Computed values

scheelite-type LuVO4 (I41/a), +1.6% biaxial strain in the (001) plane by r2SCAN → E_strained − E_unstrained 5.047 meV atom⁻¹, average in-plane normal stress (+ tensile, − compressive) 4.755 GPa
Mo2CoPtAl8 (R3), -3% biaxial strain in the (10-10) plane by EAM (force field) → E_strained − E_unstrained 11.73 meV atom⁻¹, average in-plane normal stress (+ tensile, − compressive) -3.907 GPa
CuFeBi (P4/nmm), +1.6% uniaxial strain along [001] by PET-OMat-S (machine-learned potential) → E_strained − E_unstrained 0.449 meV atom⁻¹, uniaxial stress (tension positive) 0.491 GPa
ordered AgTlS1.5Te0.25Se0.25 (P1), +3.6% uniaxial strain along [001], other dimensions held by SevenNet-0 (machine-learned potential) → E_strained − E_unstrained 5.646 meV atom⁻¹, uniaxial stress (tension positive) 1.807 GPa
ordered Sc3Al0.5Ga0.5O (Fmmm), -0.5% uniaxial strain along [010] by MACE-MPA-0 (machine-learned potential) → E_strained − E_unstrained 0.175 meV atom⁻¹, uniaxial stress (tension positive) -0.643 GPa
TbTe (Fm-3m), +2% biaxial strain in the (110) plane by MACE-MPA-0 (machine-learned potential) → E_strained − E_unstrained 6.226 meV atom⁻¹, average in-plane normal stress (+ tensile, − compressive) 1.644 GPa
ordered Hf0.5Zr0.5Mo2O8 (Pm), -0.8% biaxial strain in the (001) plane by PET-OMAD-S (machine-learned potential) → E_strained − E_unstrained 0.821 meV atom⁻¹, average in-plane normal stress (+ tensile, − compressive) -0.927 GPa
t-LaVO4, +2% uniaxial strain along [100], other dimensions held by r2SCAN → E_strained − E_unstrained 3.194 meV atom⁻¹, uniaxial stress (tension positive) 3.562 GPa